Calculated properties

compound, space group, method, result
Mg9LaCa2, R-3m, r²SCAN, abs(CQ) for La 7.64 MHz; frequency of the uppermost La NQR line 1.64 MHz
CaFeCoB2, I-4m2, r²SCAN, abs(CQ) for B 1.43 MHz; frequency of the uppermost B NQR line 0.718 MHz
CaScIrO6, P-31c, r²SCAN, abs(CQ) for Sc 8.10 MHz; frequency of the uppermost Sc NQR line 1.74 MHz; Vzz(O) 5.86 ×10²¹ V/m²; ηQ(O) 0.57; abs(CQ) for O 3.62 MHz; frequency of the uppermost O NQR line 1.03 MHz
NiMnY2Ge4, Amm2, r²SCAN, abs(CQ) for Ni 4.40 MHz; frequency of the uppermost Ni NQR line 2.24 MHz
Ni3ZnGa3, R-3m, r²SCAN, abs(CQ) for Zn 18.4 MHz; frequency of the uppermost Zn NQR line 5.51 MHz; Vzz(Ga) 8.30 ×10²¹ V/m²; ηQ(Ga) 0.28; abs(CQ) for Ga 34.3 MHz; frequency of the uppermost Ga NQR line 17.4 MHz
Ru2K4OCl10, I4/mmm, r²SCAN+rVV10, abs(CQ) for O 0.819 MHz; frequency of the uppermost O NQR line 0.246 MHz
HfAu6In, C2/m, r²SCAN, abs(CQ) for In 116 MHz; frequency of the uppermost In NQR line 19.4 MHz
VMg2N3, C2/c, r²SCAN, abs(CQ) for V 9.46 MHz; frequency of the uppermost V NQR line 2.03 MHz
La3Ga5GeO14, P321, r²SCAN, abs(CQ) for Ge 11.1 MHz; frequency of the uppermost Ge NQR line 1.84 MHz
MoMg2Na3O6, C2/m, r²SCAN+U, abs(CQ) for Mo 3.66 MHz; frequency of the uppermost Mo NQR line 1.08 MHz
MnTa4Si3, I4/mcm, r²SCAN, abs(CQ) for Mn 42.0 MHz; frequency of the uppermost Mn NQR line 12.5 MHz
CrPtSbO6, P4_2nm, r²SCAN+U, abs(CQ) for Sb 74.9 MHz; frequency of the uppermost Sb NQR line 19.9 MHz
W2NiLa2Ba2O12, R-3m, r²SCAN+U, abs(CQ) for La 49.3 MHz; frequency of the uppermost La NQR line 10.6 MHz; Vzz(Ni) 0.014 ×10²¹ V/m²; ηQ(Ni) 0.00; abs(CQ) for Ni 0.054 MHz; frequency of the uppermost Ni NQR line 0.027 MHz
PaBiLi2O6, R-3, r²SCAN, abs(CQ) for O 5.75 MHz; frequency of the uppermost O NQR line 1.72 MHz
NbZrB3, Cmcm, r²SCAN, abs(CQ) for Nb 43.7 MHz; frequency of the uppermost Nb NQR line 7.28 MHz
TaPbSbO6, P-31c, r²SCAN, abs(CQ) for O 3.74 MHz; frequency of the uppermost O NQR line 1.07 MHz
TiPdPt6, P4/mmm, r²SCAN, abs(CQ) for Pd 47.4 MHz; frequency of the uppermost Pd NQR line 14.2 MHz
CsC4O2N2H3S, C2/m, r²SCAN, abs(CQ) for O 7.56 MHz; frequency of the uppermost O NQR line 2.03 MHz; Vzz(N) -5.45 ×10²¹ V/m²; ηQ(N) 0.62; abs(CQ) for N 2.69 MHz; frequency of the uppermost N NQR line 2.44 MHz
Ga2NiEr, Cmcm, r²SCAN, abs(CQ) for Ga 25.7 MHz; frequency of the uppermost Ga NQR line 12.9 MHz
Rh3Co3CaAs4, P-6m2, r²SCAN, abs(CQ) for Co 17.9 MHz; frequency of the uppermost Co NQR line 3.55 MHz; Vzz(Rh) 3.55 ×10²¹ V/m²; ηQ(Rh) 0.63
C12H13NO4S, P-1, r²SCAN+rVV10, abs(CQ) for S 3.71 MHz; frequency of the uppermost S NQR line 1.90 MHz
AuCuLaSi2, I-4m2, r²SCAN, abs(CQ) for Cu 7.86 MHz; frequency of the uppermost Cu NQR line 3.93 MHz; Vzz(Si) 1.42 ×10²¹ V/m²; ηQ(Si) 0.79
CsLi2AcBi2, P-3m1, r²SCAN+rVV10, abs(CQ) for Li 0.214 MHz; frequency of the uppermost Li NQR line 0.107 MHz; Vzz(Ac) 1.27 ×10²¹ V/m²; ηQ(Ac) 0.00; Vzz(Bi) 4.76 ×10²¹ V/m²; ηQ(Bi) 0.00
Sc8Ru2Zn, Imm2, r²SCAN, abs(CQ) for Zn 8.61 MHz; frequency of the uppermost Zn NQR line 2.53 MHz